Q: What does r2SCAN+rVV10 give for Ba2Sr4As3F2 (No. 139)?
A: The average Bader volume of Ba is 31.6 Å³, the average Bader volume of Sr is 19.4 Å³, the average Bader volume of As is 46.6 Å³ and the average Bader volume of F is 14.6 Å³.

Task: estimate the r2SCAN+U result for Y5Mo2O12 (No. 12).
Answer: average Bader volume of Y 12.6 Å³, average Bader volume of Mo 9.4 Å³ and average Bader volume of O 14.1 Å³

Q: What does DFT-r2SCAN give for LaSc2O4 (No. 63)?
A: The average Bader volume of La is 17.7 Å³, the average Bader volume of Sc is 9.0 Å³ and the average Bader volume of O is 13.3 Å³.

Task: estimate the r2SCAN+rVV10 result for FrCm2Cl8 (No. 65).
Answer: average Bader volume of Fr 41.6 Å³, average Bader volume of Cm 18.2 Å³ and average Bader volume of Cl 28.9 Å³

Task: estimate the DFT-r2SCAN result for Sr4HgSn2 (No. 166).
Answer: average Bader volume of Sr 23.6 Å³, average Bader volume of Hg 37.6 Å³ and average Bader volume of Sn 63.5 Å³

Q: What does DFT-r2SCAN give for ordered LaMg1.5Zn0.5 (No. 166)?
A: The average Bader volume of La is 29.8 Å³, the average Bader volume of Mg is 17.4 Å³ and the average Bader volume of Zn is 35.9 Å³.

Q: What does r2SCAN+rVV10 give for C10H12CuN4O4 (No. 14)?
A: The average Bader volume of Cu is 10.9 Å³, the average Bader volume of C is 9.5 Å³, the average Bader volume of O is 16.1 Å³, the average Bader volume of N is 11.9 Å³ and the average Bader volume of H is 5.6 Å³.

Task: estimate the DFT-r2SCAN result for HfNi6Al (No. 123).
Answer: average Bader volume of Hf 11.8 Å³, average Bader volume of Ni 12.8 Å³ and average Bader volume of Al 5.2 Å³

Q: What does DFT-r2SCAN give for MnFe4 (No. 69)?
A: The average Bader volume of Mn is 12.1 Å³ and the average Bader volume of Fe is 12.1 Å³.

Task: estimate the r2SCAN+rVV10 result for NaBiMgBr6 (No. 163).
Answer: average Bader volume of Na 9.9 Å³, average Bader volume of Bi 21.9 Å³, average Bader volume of Mg 5.9 Å³ and average Bader volume of Br 39.1 Å³

Task: estimate the r2SCAN+U result for KPu(SO4)2 (P-1).
Answer: average Bader volume of K 18.0 Å³, average Bader volume of Pu 18.0 Å³, average Bader volume of S 3.4 Å³ and average Bader volume of O 14.4 Å³

Q: What does DFT-r2SCAN give for BiMg2RhO6 (No. 146)?
A: The average Bader volume of Bi is 14.1 Å³, the average Bader volume of Mg is 4.6 Å³, the average Bader volume of Rh is 11.8 Å³ and the average Bader volume of O is 12.9 Å³.

Q: What does DFT-r2SCAN give for Hf3PdC (No. 63)?
A: The average Bader volume of Hf is 15.0 Å³, the average Bader volume of Pd is 25.7 Å³ and the average Bader volume of C is 14.3 Å³.

Q: What does DFT-r2SCAN give for ordered Sr0.25Ca0.75S (No. 123)?
A: The average Bader volume of Sr is 17.7 Å³, the average Bader volume of Ca is 13.7 Å³ and the average Bader volume of S is 33.9 Å³.

Q: What does DFT-r2SCAN give for La12Y3Sc (No. 123)?
A: The average Bader volume of La is 37.7 Å³, the average Bader volume of Y is 34.8 Å³ and the average Bader volume of Sc is 32.7 Å³.

Q: What does DFT-r2SCAN give for YPd6Ge (No. 123)?
A: The average Bader volume of Y is 13.1 Å³, the average Bader volume of Pd is 16.9 Å³ and the average Bader volume of Ge is 13.6 Å³.

Task: estimate the DFT-r2SCAN result for La3FeAu (No. 12).
Answer: average Bader volume of La 28.9 Å³, average Bader volume of Fe 23.3 Å³ and average Bader volume of Au 34.4 Å³

Q: What does DFT-r2SCAN give for Sr2BiNbO6 (P4mm)?
A: The average Bader volume of Sr is 18.8 Å³, the average Bader volume of Bi is 18.2 Å³, the average Bader volume of Nb is 10.0 Å³ and the average Bader volume of O is 16.2 Å³.

Q: What does DFT-r2SCAN give for Ir2ZrIn (No. 47)?
A: The average Bader volume of Ir is 21.2 Å³, the average Bader volume of Zr is 12.0 Å³ and the average Bader volume of In is 14.7 Å³.

Task: estimate the DFT-r2SCAN result for YPdAs (No. 194).
Answer: average Bader volume of Y 15.2 Å³, average Bader volume of Pd 21.4 Å³ and average Bader volume of As 23.5 Å³

Task: estimate the DFT-r2SCAN result for MgAg2Zn4 (Cm).
Answer: average Bader volume of Mg 6.2 Å³, average Bader volume of Ag 21.7 Å³ and average Bader volume of Zn 15.6 Å³

Task: estimate the r2SCAN+rVV10 result for LiTlRuCl6 (No. 149).
Answer: average Bader volume of Li 3.5 Å³, average Bader volume of Tl 30.8 Å³, average Bader volume of Ru 12.6 Å³ and average Bader volume of Cl 29.9 Å³

Q: What does r2SCAN+rVV10 give for Tl2InPaS5 (No. 36)?
A: The average Bader volume of Tl is 29.4 Å³, the average Bader volume of In is 17.9 Å³, the average Bader volume of Pa is 19.1 Å³ and the average Bader volume of S is 28.9 Å³.

Q: What does r2SCAN+U give for LiFeSi2O6 (No. 14)?
A: The average Bader volume of Li is 3.4 Å³, the average Bader volume of Fe is 7.6 Å³, the average Bader volume of Si is 2.7 Å³ and the average Bader volume of O is 14.6 Å³.

Task: estimate the DFT-r2SCAN result for Mg4IrAg3 (P4/mmm).
Answer: average Bader volume of Mg 5.8 Å³, average Bader volume of Ir 28.7 Å³ and average Bader volume of Ag 28.2 Å³

Task: estimate the r2SCAN+U result for ZnCr2VO6 (No. 1).
Answer: average Bader volume of Zn 9.0 Å³, average Bader volume of Cr 7.7 Å³, average Bader volume of V 7.0 Å³ and average Bader volume of O 11.3 Å³

Q: What does DFT-r2SCAN give for La4Ni3Pb4 (No. 146)?
A: The average Bader volume of La is 25.8 Å³, the average Bader volume of Ni is 18.8 Å³ and the average Bader volume of Pb is 33.0 Å³.

Q: What does r2SCAN+rVV10 give for Pb3Po2I2 (No. 12)?
A: The average Bader volume of Pb is 28.8 Å³, the average Bader volume of Po is 45.9 Å³ and the average Bader volume of I is 48.6 Å³.

Task: estimate the DFT-r2SCAN result for MgRhPt6 (P4/mmm).
Answer: average Bader volume of Mg 4.9 Å³, average Bader volume of Rh 13.4 Å³ and average Bader volume of Pt 17.1 Å³

Q: What does r2SCAN+rVV10 give for Ag2HgSnS4 (Pmn21)?
A: The average Bader volume of Ag is 22.3 Å³, the average Bader volume of Hg is 24.8 Å³, the average Bader volume of Sn is 18.7 Å³ and the average Bader volume of S is 26.6 Å³.

Q: What does DFT-r2SCAN give for Li4Zn(PO4)2 (P21/c)?
A: The average Bader volume of Li is 3.1 Å³, the average Bader volume of Zn is 10.6 Å³, the average Bader volume of P is 2.8 Å³ and the average Bader volume of O is 16.6 Å³.

Task: estimate the r2SCAN+rVV10 result for LaBiOSe2 (No. 129).
Answer: average Bader volume of La 19.9 Å³, average Bader volume of Bi 24.5 Å³, average Bader volume of O 13.1 Å³ and average Bader volume of Se 33.4 Å³